We ran GFN1-xTB (tight binding) on NiCoSi₂ in Pmn2₁, orthorhombic and found that its cell volume per atom is 13.0 Å^3/atom.

We ran PBEsol on Ti₂CSb in P6₃/mmc, hexagonal (remark: without LO-TO splitting) and found that its highest-frequency Γ mode without LO–TO splitting is 612 cm-1.

We ran WC on Ba3GeTe4 in P4/mmm and found that its hole effective mass (harmonic mean over directions) is 0.437 m0.

We ran r²SCAN on Na2O in I41/amd and found that its onset of the high-absorption region (α ≥ 10/μm) is 2.112 eV, its power reflection coefficient at 589 nm is 12.31 %, its index of refraction at 589 nm is 1.932, its absorption index k at 589 nm is 0.466, its index of refraction at 193 nm is 1.225 and its absorption index k at 193 nm is 0.511.

When stannite SnCdCu₂Se₄ in I4̄2m, tetragonal ([100] axis strained uniaxially by -1%) is calculated with SevenNet-l3i5 (machine-learned potential), the total energy per atom referenced to zero strain is 0.234 meV per atom and the tension-positive uniaxial stress is -0.288 GPa.

We ran GAM on AgLiCdSiS4 in I-4 and found that its ΔH_f is -0.65 eV/atom.

When SrCo3B in Imma is calculated with PBEsol, the magnetic moment per atom is 0.66 μ_B/atom.

When HfAg₃F₇ in Cm, monoclinic is calculated with LDA (remark: doubtful: it includes the strain energy of another functional's geometry), the ΔH_f is -2.34 eV/atom.